formula  space group  case  method  remark  result
GdGa2  P6/mmm  (11-20) face, film thickness 8.4 Å  HSE12s  -  DOS near EF (about ±0.2 eV) 0.618 states/eV per atom; spin polarization near EF -11.81 %; largest single-site spin moment (m_max) 7.282 Bohr magnetons
Nb3As2P  Imm2  (010) face, film thickness 15.2 Å  DFT-HSE06  -  DOS near EF (about ±0.2 eV) 0.302 states/eV per atom
Mn2ZrWO8  Cmmm  (100) face, film thickness 9.7 Å  optB88-vdW  not the ground state  magnetic moment per atom 0.67 μ_B/atom
Sn2HfSiO6  R3  two-dimensional crystal, 1L  DFT-HSE06  -  E_vac − E_VBM 6.22 eV
H2MnP2O7  C2/c  manganese-site gold (Au_Mn), 1 out of 4  DFT-r2SCAN  -  cell parameter a 7.147 Å; b lattice parameter 7.846 Å; cell length c 9.613 Å; mean distance between the dopant and its 6 nearest neighbours 2.559 Å; change in cell volume per atom 2.461 %
NbW2Mo4  Fmmm  (100) face, film thickness 6.3 Å  DFT-HSE06  -  DOS near EF (about ±0.2 eV) 0.696 states/eV per atom
Sr2Pt2Sn  C2/c  (100) face, film thickness 9.8 Å  DFT-r2SCAN  -  surface energy γ 0.80 J/m²
ordered PdGe0.5Si0.5  P4mm  palladium-site platinum (Pt_Pd) (10-fold site), 1 out of 16  DFT-r2SCAN  -  DOS near EF (about ±0.4 eV) 0.253 states/eV per atom
CdS  R3m  (11-20) surface, 6.2 Å film  DFT-HSE06  -  surface energy γ 0.41 J/m²
Ba2MgAu6Si  R-3m  (11-20) face, film thickness 10.1 Å  DFT-r2SCAN  -  surface energy γ 0.66 J/m²
HfS2  -  hafnium-site titanium (Ti_Hf) in a sheet, 6.25% Ti doping  vdW-DF2  -  E_vac − E_VBM 6.74 eV
ordered LaAgSi0.5Sn0.5  P3m1  -  PET-OMAD-S (machine-learned potential)  -  formation energy per atom -0.64 eV atom⁻¹
ZrTiFe2  P4/mmm  -  DFT-HSE06  doubtful: the average over energy may be far from the value at the Fermi level itself, and can even change the other way  DOS near EF (about ±0.4 eV) 0.174 states/eV per atom
hR24-WB3  R-3m  (10-10) face, film thickness 4.5 Å  DFT-r2SCAN  -  work function 5.40 eV
La2ScRh4Si3  C222  rhodium-site copper (Cu_Rh) (site 2 of 3), 1 out of 12  DFT-PBEsol  -  ΔE_sub 1.70 eV
MnCo2Ge  Fm-3m  manganese-site arsenic (As_Mn), 25% As doping  BLYP  -  DOS near EF (about ±0.4 eV) 0.493 states/eV per atom; spin polarization near EF 13.40 %; net μ_spin per cell 18.12 Bohr magnetons; largest single-site spin moment (m_max) 3.178 Bohr magnetons